Fe-Co-Al compound FeCo4Al (P3m1, #156) | r2SCAN+rVV10 | density: 7.82 g/cm³ | energy above competing phases: 38 meV/atom | cohesive energy: 4.99 eV/atom | states at Fermi level: 0.63 per eV per atom
SrZrTe3 (strontium zirconium telluride) (Pnma, #62) | r2SCAN+rVV10 | density: 5.84 g/cm³ | energy above competing phases: 57 meV/atom | cohesive energy: 4.48 eV/atom | states at Fermi level: 0.05 per eV per atom